Formula  Space group  System  Theory  Remark  Result
wurtzite AlN  P63mc  S on N's site next to Ti on Al's site, charge 0, spin 1, about C3v symmetry, nucleus: N with 4 Al at 1.93 to 1.94 Å and 1 Ti at 2.42 Å, 2.42 Å from the atom with the most spin  hybrid DFT (HSE06)  -  isotropic ¹⁴N hfcc -1.07 MHz; ¹⁴N anisotropic hyperfine constant b (A∥ = a + 2b) -0.38 MHz; e²Qq/h (¹⁴N) 0.53 MHz; quadrupole asymmetry parameter 0.00; ∫(ρ↑ − ρ↓) dV over the atom's Voronoi cell 0.040 electrons; atomic s spin population ρ_s (PAW sphere) -0.001 electrons
wurtzite GaN  P63mc  Al on Ga's site next to Ca on Ga's site, charge 0, spin 1/2, about C1 symmetry, nucleus: N with 3 Ga at 1.96 to 1.98 Å and 1 Ca at 2.26 Å, with the most spin  PBEsol on HSE06 geometries  -  isotropic ¹⁴N hfcc 12.7 MHz; ¹⁴N anisotropic hyperfine constant b (A∥ = a + 2b) 18.3 MHz; e²Qq/h (¹⁴N) 0.47 MHz; ∫(ρ↑ − ρ↓) dV over the atom's Voronoi cell 0.397 electrons
hexagonal boron nitride  -  C at the B position adjacent to a B vacancy, at the measured lattice, charge 0, spin 1, about Cs symmetry, nucleus: N with 3 B at 1.44 to 1.46 Å, 2.39 Å from the atom with the most spin  PBEsol on HSE06 geometries  not fully relaxed  isotropic ¹⁴N hfcc 6.14 MHz; ¹⁴N anisotropic hyperfine constant b (A∥ = a + 2b) 1.38 MHz; ∫(ρ↑ − ρ↓) dV over the atom's Voronoi cell 0.044 electrons